* SnPb3Se2Te2(010) surface (space group No. 8), 11.0 Å thick layer: HISS computed smallest direct gap 1.030 eV
* ZrVCN(11-20) surface (space group No. 166), 4.6 Å thick layer: HSE06 electronic density of states near the Fermi level (within about 0.2 eV) 0.271 states/eV per atom